Computed values

Formula & Space group & Case & Theory & Result \\
\hline
LuY2O4Cl & P4/mmm & at 9 GPa & GGA-PBE & lattice constant a 3.774 Å; lattice constant c 8.316 Å; density 6.341 g/cm³; mean distance to the nearest neighbour 2.282 Å; shortest distance from O to its first shell of neighbours 2.115 Å; longest distance from O to its first shell of neighbours 2.300 Å \\
trigonal TaReSe$_3$Te & #156 & - & PBE+D3(BJ) & lattice constant a 3.452 Å; lattice constant c 12.58 Å; density 9.362 g/cm³; mean distance to the nearest neighbour 2.587 Å; shortest distance from Re to its first shell of neighbours 2.527 Å; longest distance from Re to its first shell of neighbours 2.528 Å \\